Crystal; System; Functional; Intrinsic atomic orbital (IAO) charge of the Ir atom [e]; Oxalate group charge from IAO analysis [e]; Average IAO charge per water ligand [e]; Highest IAO charge on any H atom [e]
aqueous [Ir(C2O4)(H2O)4]⁺; "octahedral, singlet, ligand bound by 2 carboxyl O; ligand, in any protonation state: oxalate"; ωB97M-V/SMD//B3LYP-D4 with no outer waters; 1.37; -1.32; 0.24; 0.453